According to DFT-PBEsol, Au5Ge (P-1, No. 2) has a density of states within about 0.4 eV of the Fermi energy of 0.335 states/eV per atom. At the DFT-PBEsol level, AuPtCuMn (Pmmm, No. 47) (at the lattice parameters of MnIrPtAu) shows a density of states within about 0.4 eV of the Fermi energy of 0.340 states/eV per atom, a maximum zone-centre phonon frequency ω_max of the modelled cell of 217.8 cm^-1 and a largest atomic spin magnetic moment of 4.005 μ_B. According to AM05, W2V3Nb (P3m1, No. 156) has a density of states within about 0.4 eV of the Fermi energy of 1.145 states/eV per atom. According to rMS-RPBEl, NbTa4MoC6 (P3m1, No. 156) has a density of states within about 0.4 eV of the Fermi energy of 0.375 states/eV per atom. According to hybrid DFT (HSE06), Ni4PtMn (P2/m, No. 10) has a density of states within about 0.4 eV of the Fermi energy of 0.303 states/eV per atom, a near-E_F spin polarization of -29.95 % and a largest atomic spin magnetic moment of 4.158 μ_B. At the WC+SOC level, AlRh3 (P4/mbm, No. 127) shows a density of states within about 0.4 eV of the Fermi energy of 0.860 states/eV per atom. At the DFT (LDA) level, YCl (C2/m, No. 12) shows a density of states within about 0.4 eV of the Fermi energy of 1.121 states/eV per atom. According to hybrid DFT (HSE06), BaMgPdCd (Cm) has a density of states within about 0.4 eV of the Fermi energy of 0.483 states/eV per atom.